DFT results

Compound, Symmetry, Case, Functional, Remark, Result
zinc oxide ZnO, -, "2D sheet, +0.75% biaxial strain in its plane", PBE+D4+U, -, electron affinity χ 3.24 eV
O6Pb2SbTa, "P4/mmm, No. 123", at 8 GPa, DFT-PBEsol, -, cell volume per atom 13.6 Å^3/atom
Sr2HfMnO6, P4/mmm, -, DFT-PBEsol, not the ground state; doubtful, mean density of states in a window of roughly ±0.2 eV centred on EF 0.151 states/eV per atom; spin polarisation of the electronic states near the Fermi level 89.65 %
PtGa4, Ccce, -, PET-MAD-S 1.6 (machine-learned potential), doubtful: it relaxed to a cell whose proportions differ from the given one's by over 8%, cell volume per atom 18.6 Å^3/atom
NbCoPb, F-43m, +1.5% biaxial strain in the (110) plane, DFT-PBEsol, -, E_strain 5.527 meV atom⁻¹; mean in-plane normal stress in the tension-positive convention 3.414 GPa
lead cadmium tin telluride Pb3CdSn2Te6, "Cmmm, No. 65", -, SevenNet-0 (machine-learned potential), -, E_f -0.37 eV/atom
osmium rhodium boride OsRh3B8, "Amm2, No. 38", "-2.4% biaxial strain in the (001) plane, other dimensions held", DFT-r2SCAN, -, mean density of states in a window of roughly ±0.4 eV centred on EF 0.386 states/eV per atom
lanthanum bismuth aluminum oxide La2BiAlO6, "I4/m, No. 87", -, DFT-PBEsol, -, cell volume per atom 13.4 Å^3/atom